DFT results

r2SCAN run on HfO2 (space group Pca21), F on O's site next to interstitial H, charge 0, at a 3-fold site of O, C1 symmetry, atom: the defect's H, with 2 Hf, 1 F and 4 O as neighbours finished: highest local vibrational mode (LVM) frequency with only this atom allowed to move = 1580 1/cm, ν̃_E (intermediate-stiffness axis, all other atoms fixed) = 1225 1/cm, lowest vibrational wavenumber from the single-atom partial Hessian (all other atoms frozen) = 1039 1/cm
r2SCAN run on 4H-carborundum, defect pair of an O-for-C substitution and a N-for-C substitution, 4H polytype, charge +1, C1 symmetry, atom: the defect's O, with 3 Si as neighbours finished: highest local vibrational mode (LVM) frequency with only this atom allowed to move = 567 1/cm, ν̃_E (intermediate-stiffness axis, all other atoms fixed) = 543 1/cm, lowest vibrational wavenumber from the single-atom partial Hessian (all other atoms frozen) = 333 1/cm
r2SCAN run on diamond cubic elemental silicon, C–vacancy pair, charge -1, Cs symmetry, atom: the defect's C, with 3 Si as neighbours finished: highest local vibrational mode (LVM) frequency with only this atom allowed to move = 715 1/cm, ν̃_E (intermediate-stiffness axis, all other atoms fixed) = 708 1/cm, lowest vibrational wavenumber from the single-atom partial Hessian (all other atoms frozen) = 322 1/cm
r2SCAN run on low quartz (silicon(IV) oxide), defect pair of interstitial O and a C-for-Si substitution, charge 0, C1 symmetry, atom: the defect's C, with 4 O as neighbours finished: highest local vibrational mode (LVM) frequency with only this atom allowed to move = 1014 1/cm, ν̃_E (intermediate-stiffness axis, all other atoms fixed) = 964 1/cm, lowest vibrational wavenumber from the single-atom partial Hessian (all other atoms frozen) = 942 1/cm
HSE06 at r²SCAN's lattice run on β-trisilicon tetranitride, defect pair of an O-for-N substitution and a Mg-for-Si substitution, charge -1, Cs symmetry, atom: the defect's O, with 2 Si and 1 Mg as neighbours finished: highest local vibrational mode (LVM) frequency with only this atom allowed to move = 789 1/cm
r2SCAN run on alpha-aluminum(III) oxide, defect pair of a N-for-O substitution and a C-for-O substitution, charge +3, C1 symmetry, atom: the defect's N, with 1 C and 3 Al as neighbours finished: highest local vibrational mode (LVM) frequency with only this atom allowed to move = 1060 1/cm, ν̃_E (intermediate-stiffness axis, all other atoms fixed) = 720 1/cm, lowest vibrational wavenumber from the single-atom partial Hessian (all other atoms frozen) = 493 1/cm